Zn2SnGeN4 (Pmn21, orthorhombic) by r2SCANh (remark: without LO-TO splitting) → ω_max(Γ) 750 1/cm